Q: What does PBEsol give for Na2GeO3 (sodium germanate) in Cmc2_1?
A: The directionally averaged hole effective mass (harmonic mean) is 3.312 m0.

Task: estimate the rev-vdW-DF2 result for Zr2HfSr3O9 in P4/mmm (-1% strain applied along the [001] axis) (remark: doubtful).
Answer: directionally averaged hole effective mass (harmonic mean) 1.211 m0

Q: What does PBEsol give for Na4SeSO8 in F222 (-2.4% uniaxial strain along [100]) (remark: doubtful)?
A: The directionally averaged hole effective mass (harmonic mean) is 4.723 m0.

Task: estimate the LDA result for GaInCu2O4 in P2/m (-3% strain applied along the [100] axis) (remark: doubtful).
Answer: directionally averaged hole effective mass (harmonic mean) 1.057 m0

Q: What does r2SCAN give for AlLuGa2O6 in R3 (+2% strain applied along the [0001] axis)?
A: The directionally averaged hole effective mass (harmonic mean) is 2.161 m0.

Task: estimate the PBEsol result for a two-dimensional crystal of Mo4Se7S (strained +1% along both in-plane axes).
Answer: directionally averaged hole effective mass (harmonic mean) 0.609 m0, E_strained − E_unstrained 2.323 meV per atom and average in-plane stress σ2D (+ tensile, − compressive) 1.362 N/m

Q: What does PBEsol give for AlGaCu2O4 in P2/m (remark: doubtful)?
A: The directionally averaged hole effective mass (harmonic mean) is 1.047 m0.

Q: What does r2SCAN give for AlScLa2O6 in I4/m (biaxially strained by +1% in the (001) plane) (remark: doubtful)?
A: The directionally averaged hole effective mass (harmonic mean) is 1.044 m0.